Q: What does PBEsol give for Hf2SiO (P63/mmc, no. 194) ((0001)-plane biaxial strain: +1.5%) (remark: doubtful)?
A: The density of states within about 0.2 eV of the Fermi level is 0.316 states/eV per atom.